Computed values

Compound & System & Theory & Remark & Initial-state term of ΔE$_B$(Ga 2p) relative to the same atom in the defect-free model [eV] & Contribution of final-state screening to the gallium 2p XPS shift compared with the same atom without the defect [eV] \\
\hline
Si$_3$N$_4$/GaN structure with polar interfaces & Ga atom (bonded to 3 N at 1.95 to 1.99 Å and 1 Ga at 2.84 Å; 1.9 Å from the defect's centre; 6.0 Å into the GaN from the interface at the Ga face (0001) of GaN) at an N vacancy (charge 0; spin moment 1 μB; 6.0 Å into the GaN from the interface at the N face (000-1) of GaN) in a stack & PBEsol ΔSCF on HSE06 geometries & atoms' shifts narrowly missed their lab check; one small model of the interface & 0.31 & -0.58 \\